{"compound": "oxygen diffusion along the CSL heterointerface of Cu(111) and Ru(0001)", "system": "13:12 coincidence cell, rotation angle 16.1°, Ru strained by -2.7% and -2.7%", "method": "RPBE", "remark": "the same calculation in r2SCAN missed its lab check; an idealized interface; metastable, as the host can rebuild around the defect", "substitutional O energy relative to the most stable O site there [eV]": 0.38}
{"compound": "O diffusion along the coincidence interface of Ir(111) with two sheets of graphene", "system": "matched at 13:16 surface cells, rotated by 13.9°, graphene strained by -0.5% and -0.5%", "method": "r2SCAN+rVV10", "remark": "the same calculation in r2SCAN missed its lab check; an idealized interface", "substitutional O energy relative to the most stable O site there [eV]": 1.41, "ΔE(O_i) relative to the most stable O state there [eV]": 0.00}